First-principles data

With r²SCAN+U, we obtain for KSrCo2O4 in I-4, tetragonal a lowest zone-center optical mode frequency found in either magnetic configuration of 99 cm⁻¹ and a spin-induced phonon frequency shift at the Gamma point of 19 cm⁻¹.
With r²SCAN+U, we obtain for K2NiF5 in P4/mmm a lowest zone-center optical mode frequency found in either magnetic configuration of 93 cm⁻¹ and a spin-induced phonon frequency shift at the Gamma point of 49 cm⁻¹.
Calculations on LiCo2FeO4 in I-42m, tetragonal with r²SCAN+U yield a lowest zone-center optical mode frequency found in either magnetic configuration of 163 cm⁻¹ and a spin-induced phonon frequency shift at the Gamma point of 14 cm⁻¹.
Calculations on pyrophanite (MnTiO3) in R-3, rhombohedral with r²SCAN+U yield a lowest zone-center optical mode frequency found in either magnetic configuration of 164 cm⁻¹ and a spin-induced phonon frequency shift at the Gamma point of 14 cm⁻¹.
With r²SCAN+U, we obtain for LiMnCrO4 in Imma, orthorhombic a lowest zone-center optical mode frequency found in either magnetic configuration of 197 cm⁻¹ and a spin-induced phonon frequency shift at the Gamma point of 39 cm⁻¹.